monoclinic HfZrSn2S8 (C2/m) was studied in rSCAN (remark: doubtful: it includes the strain energy of another functional's geometry), where its E_mix (ref. ZrSnS4 and HfSnS4, both Imma) equals 0.134 meV atom⁻¹.